α-quartz SiO$_2$ (P3$_2$21), interstitial N (N$_{\mathrm{i}}$), charge -1, C1 symmetry, local vibrational mode: the only one, mainly a stretch of O-N, in a phonon gap by DFT (r2SCAN) (remark: its lab check passed, but had no case like this) => isotopic shift in harmonic frequency on replacing the defect's ¹⁴N with ¹⁵N -17.0 cm^-1, ¹⁶O → ¹⁸O isotope shift of the harmonic frequency for an O atom 1.46 Å from the defect N atom -20.5 cm^-1
4H-SiC (P6$_3$mc), Cl substitutional on C next to interstitial H (Cl$_{\mathrm{C}}$–H$_{\mathrm{i}}$), 4H polytype, charge +2, Cs symmetry, local vibrational mode: the highest of 3, mainly a stretch of Si-H by DFT (r2SCAN) (remark: the structure may be metastable in r2SCAN) => H→D isotope shift of the defect's harmonic vibrational frequency -657.9 cm^-1, harmonic frequency ratio r = ω(H)/ω(D) for deuterium substitution of the defect's hydrogen 1.397
diamond-cubic Ge (Fd-3m), S on Ge's site next to Sb on Ge's site, at the measured lattice, charge +1, C3v symmetry, local vibrational mode: the only one, 2-fold degenerate by DFT (r2SCAN) => vibrational isotope shift Δν in the harmonic approximation with the defect's S changed from ³²S to ³⁴S -4.3 cm^-1
diamond cubic Si (Fd-3m), C on Si's site next to interstitial O, charge 0, Cs symmetry, local vibrational mode: the 5th highest of 5 by DFT (r2SCAN) => ¹²C→¹³C isotope shift of the harmonic frequency for the defect's C atom -16.8 cm^-1
beta-Si$_3$N$_4$, C substitutional on Si next to a Mg substitutional on Si (CSi–MgSi), charge 0, C1 symmetry, local vibrational mode: the highest of 4 found about its light atoms, mainly a stretch of N-C by DFT (r2SCAN) (remark: further local modes may be missing) => ¹²C→¹³C isotope shift of the harmonic frequency for the defect's C atom -32.8 cm^-1, harmonic wavenumber shift Δν for ¹⁵N-for-¹⁴N substitution at one nitrogen atom 1.32 Å from the defect's carbon -17.2 cm^-1
monoclinic InGaZnO$_4$ (P2/m), Al substitutional on Zn next to interstitial O (Al$_{\mathrm{Zn}}$–O$_{\mathrm{i}}$), Ga and Zn ordered in rows, charge +1, C1 symmetry, local vibrational mode: the 2nd highest of 4, an asymmetric Ga-O-Al stretch by DFT (r2SCAN) (remark: its lab check passed, but had no case like this; may lie within the host's longitudinal optical band) => harmonic wavenumber shift Δν on substituting ¹⁸O for ¹⁶O at the defect's oxygen site -7.2 cm^-1, ¹⁶O → ¹⁸O isotope shift of the harmonic frequency for an O atom 1.82 Å from the defect Al atom -6.0 cm^-1
Cu2O (Pn-3m), vacancy of O next to interstitial H, charge +1, D2d but nearly Td symmetry, local vibrational mode: the highest of 2, 2-fold degenerate by DFT (r2SCAN) (remark: the H fills the vacancy) => H→D isotope shift of the defect's harmonic vibrational frequency -379.3 cm^-1, harmonic frequency ratio r = ω(H)/ω(D) for deuterium substitution of the defect's hydrogen 1.404
cubic Y2O3 (Ia-3), Ge on Y's site next to N on O's site, charge 0, C1 symmetry, local vibrational mode: the only one found about its light atoms, mainly a stretch of Ge-N by DFT (r2SCAN) (remark: its lab check passed, but had no case like this; the defect has a further local mode, which wasn't calculated) => isotopic shift in harmonic frequency on replacing the defect's ¹⁴N with ¹⁵N -19.0 cm^-1